First-principles data

VASP (PBEsol) run on crystal of GaSb with zinc doping of 10^16.1 per cm³, thermally annealed at 400 °C following 700 °C growth at anion share 0.2 under hydrogen at 10^−1 bar (remark: in holes, at the solubility limit) finished: doping limit in cm⁻³ (log10) = 20.61
r2SCAN+rVV10 run on BaInGeH in P3m1 finished: E_form = -0.54 eV/atom
r2SCAN run on LuSb2O4Cl in P4/mmm finished: density ρ = 7.01 g/cm3, ΔE vs. competing phases = -17 meV atom⁻¹, cohesion energy = 4.95 eV/atom
PET-MAD run on LaIrSn (10-10) surface in P-62m finished: non-dissociative CH4 adsorption energy for structures optimised and evaluated with a machine-learning interatomic potential = -0.23 eV, machine-learned force field (MLFF) energy of side-by-side CH4 dissociation products at MLFF-optimized geometries = -0.11 eV